DFT results

- initially bare hexagonal La2O3(0001), after adsorbing 5.8 HBr per nm², 1.20 nm² cell: RPBE//r2SCAN+rVV10 (remark: a rebuilt layer, which a real surface needn't reach) E$_{vac}$(modified) − E$_{vac}$(unmodified), each relative to the potential deep in the slab 1.58 eV
- β-Si3N4 [P63/m], P on Si's site next to Ti on Si's site, in its lowest form at each charge: hybrid DFT (HSE06) (remark: not checked against measurements) E$_f$(strained) − E$_f$(unstrained) for q = +1 at E$_F$ = E$_{VBM}$, hydrostatic ΔV/V$_0$ = -1.5% 86 meV, E$_f$(strained) − E$_f$(unstrained) for q = +1 at E$_F$ = E$_{VBM}$, hydrostatic ΔV/V$_0$ = +1.5% -86 meV, change in defect formation energy at -2% biaxial strain in the (001) plane for charge state +1, with the Fermi level at the VBM 33 meV, change in defect formation energy at +2% biaxial strain in the (001) plane for charge state +1, with the Fermi level at the VBM -99 meV, strain-induced shift in formation energy for the lowest-energy defect orientation, uniaxial stress along [100], -1% strain, q = +1, E$_F$ = E$_{VBM}$ -8 meV, strain-induced shift in formation energy for the lowest-energy defect orientation, uniaxial stress along [100], +1% strain, q = +1, E$_F$ = E$_{VBM}$ -33 meV